{"compound": "(110) surface of NiAl with 1.1 terrace Cl per nm²", "system": "etch step *Ni + *Cl → NiCl(g) (the Ni is an adatom, and takes Cl from the terrace), 0.92 nm² cell", "method": "RPBE//r2SCAN+rVV10", "remark": "not checked against measurements; another form of the site takes a further ligand with no barrier", "reaction energy excluding product desorption [eV]": -0.58}
{"compound": "CO/RhSi(011) adlayer system with Si termination (MnP-type, b < a < c)", "system": "1.58 nm² cell", "method": "rev-vdW-DF2", "remark": "at best metastable in rev-vdW-DF2", "work function of the adsorbate-covered surface at 12.6 per nm² [eV]": 5.11, "mean Bader partial charge summed over each adsorbate, at 12.6 adsorbates per square nanometer [e]": -0.28}
{"compound": "gas-phase reaction Mo(CO)5 + C6H5OH → MoH(OC6H5)(CO)5", "system": "second reactant: a molecular model of a phenolic hydroxyl; surface modeled: an oxidised carbon mask, or a resist", "method": "transition-state theory with Eckart tunneling on ωB97M-V//ωB97X-D3(BJ)", "remark": "not checked against measurements", "base-10 logarithm of the high-pressure-limit probability of reaction per collision at 100 °C": -16.6, "base-10 logarithm of the high-pressure-limit probability of reaction per collision at 200 °C": -14.3, "base-10 logarithm of the high-pressure-limit probability of reaction per collision at 300 °C": -12.9, "base-10 logarithm of the high-pressure-limit probability of reaction per collision at 400 °C": -11.8}
{"compound": "low-density amorphous structure of InGaZnO₄ at 5.53 grams per cubic centimetre", "system": "O atom (neighbours Ga at 1.82 Å (which has 4 O), In at 2.14 Å (4 O), In at 2.19 Å (6 O); 2.94 Å from the defect) at an O vacancy holding two H (charge 0; as two H on metals; the missing O was bonded to 2 In and 2 Zn; nearest metals In at 2.0 Å, Zn at 2.2 Å, In at 2.3 Å, Zn at 2.5 Å and Zn at 3.5 Å)", "method": "LAK on r2SCAN geometries", "remark": "such values missed their lab check; a learned potential made the glass", "nuclear quadrupole coupling constant C_Q of ¹⁷O [MHz]": 5.35, "electric field gradient asymmetry parameter": 0.45}
{"compound": "capture of a free electron by vapor-phase W(CO)₃(PH₃) with dissociation to W(CO)₃⁻ + PH₃", "method": "ωB97M-V//ωB97X-D3(BJ)", "remark": "not checked against measurements", "0 K thermochemical limit for the reaction [eV]": -0.16}
{"compound": "a-InGaZnO (In:Ga:Zn = 1:1:2)", "system": "Ga atom (bonded to 4 O at 1.78 to 1.90 Å), defect-free, quenched sample 1", "method": "r2SCAN with semicore states", "remark": "such values missed their lab check; a learned potential made the glass", "⁷¹Ga quadrupole coupling constant (C_Q) [MHz]": -24.8}
{"compound": "a-MoO₃ with 4.1 OH/nm² (Mo native oxide model)", "system": "reaction Hf(NMe2)4 → Hf(NMe2)3* + NMe2* (Hf(NMe2)4 = tetrakis(dimethylamido)hafnium) at a full inhibitor layer of (dimethylamino)trimethylsilane (bound by SiMe3(NMe2) + H* → SiC3H9* + C2H7N; 2.7 per nm²), 1.46 nm² cell, gas at 10 Pa", "method": "transition-state theory on r2SCAN+rVV10", "remark": "not checked against measurements; a surface atom is drawn up, over an unknown barrier; from a constrained structure, not a true saddle; one patch of a glass that a learned potential made; with estimated vibrations", "log10 A (s⁻¹), reaction from the adsorbed state, 250 °C": 9.9, "log10[k(250 °C)/s⁻¹] for the adsorbed precursor state reacting": 3.6}
{"compound": "cubic boron monoarsenide", "system": "substitutional Sb impurity at the B site, charge +1, 1 unpaired electron, no free-carrier scattering, 1e20 defects/cm³", "method": "r2SCAN + T-matrix and Boltzmann transport", "remark": "this method missed its lab check on dopants that give free carriers; leaves out scattering by the defect's spin or reorientation", "mean defect-induced phonon scattering rate at 1.5 THz [ns⁻¹]": 25, "mean defect-induced phonon scattering rate at 2 THz [ns⁻¹]": 330, "mean defect-induced phonon scattering rate at 3 THz [ns⁻¹]": 33, "mean defect-induced phonon scattering rate at 4 THz [ns⁻¹]": 66, "mean defect-induced phonon scattering rate at 6 THz [ns⁻¹]": 67, "mean defect-induced phonon scattering rate at 8 THz [ns⁻¹]": 73}